Simulation summary

When LuTiVB6 [No. 191] is calculated with r²SCAN, the density is 6.95 g/cm³, the atomization energy per atom is 6.54 eV/atom and the electronic DOS g(EF) is 0.19 per eV per atom.